Simulation summary

Sr6AlFeO2 (Fm-3m), -0.5% uniaxial strain along [111]
functional: r²SCAN
remark: doubtful: the cell isn't fully relaxed
total magnetic moment per atom: 0.12 Bohr magnetons per atom

Pd2AuAgSn (P3m1, #156), cell parameters taken from Pd2AuInSn
functional: HSE06
calculated electronic band gap: 0.00 eV